Simulation summary

compound, space group, system, functional, density of states within about 0.2 eV of the Fermi energy [states/eV per atom]
Ni₂PtSc₃ (101) surface, P4/mmm, 12.0 Å film, HISS, 0.419